Computed values

AlAs2B3N2 (space group Pmm2, no. 25) / PBEsol / density of states within about 0.2 eV of the Fermi energy 0.238 states/eV per atom
HfWVC3 (space group P3m1) / r2SCAN / density of states within about 0.2 eV of the Fermi energy 0.397 states/eV per atom